Simulation summary

## F5MoN2 [Immm]
r2SCAN+U+rVV10 results
average self-force constant of Mo: 732 N/m
average self-force constant of N: 808 N/m
average self-force constant of F: 156 N/m